Simulation summary

- In1 O7 Sc1 Si2 in No. 15: HSE computed band gap E_g 5.5 eV